At the DFT-PBEsol level, ZnTiF$_{6}$ (zinc hexafluorotitanate) (R-3) shows a heat of formation of -3.01 eV/atom.